First-principles data

| compound | space group | system | method | perpendicular distance d⊥ above the bulk-terminated terrace [Å] | minimum Sn-Co distance [Å] |
|---|---|---|---|---|---|
| Co | Fm-3m | Sn impurity on the (111) surface, tin adatom in a threefold fcc hollow of the terrace, coverage of one atom per 7.3 Å of step, on unreconstructed vicinal (332) with terraces of width 11.3 Å and close-packed B steps exposing triangular microfacets | PBEsol | 2.08 | 2.56 |